First-principles data

[HSE06] Rb2MgCdF6 (P4/mmm): calculated widest gap near the Fermi level = 6.682 eV, calculated gap between filled and empty levels = 6.682 eV
[vdW-DF2] Ti2Sn2SSe7 (P3m1), neutral S-on-Se antisite (site 7 of 7), 36-atom cell, from the pure elements (remark: doubtful: it includes the strain energy of another functional's geometry): formation energy = -0.5 eV